{"compound": "bare (111) face of Cu2O", "system": "surface Cu atom (bonded to O; 1.1 Å below the adsorbate-free surface's top heavy atom; one of 4 alike) beside reacted SiHMe3 (split into C3H9Si (on O) and OH (with O from the slab, with no bond to the surface)), coverage 0.81 per nm²", "method": "HSE06 ΔSCF on r2SCAN+rVV10 geometries", "remark": "its lab check passed, but had no case like this; another termination may be more stable; the surface is metastable, as it has a lower form; includes a rearrangement of the slab; its calibration, in a metal, may not carry over; other products may be lower; less sure for a transition metal in a compound", "Cu 2p3/2 BE (vs. E_vac of the adsorbate-free surface, one-point calibration to experiment) [eV]": 937.69}